Task: estimate the r2SCAN result for Y2Pd2Sn (C2/c, monoclinic).
Answer: position of the reflectivity dip 400 nm and reflectance at the dip minimum 35 %

Task: estimate the r2SCAN result for Am2(CO3)2(C2O4)·2H2O (Amm2).
Answer: H–O nearest-neighbor distance 0.97 Å, C–O nearest-neighbor distance 1.25 Å and Am–O nearest-neighbor distance 2.47 Å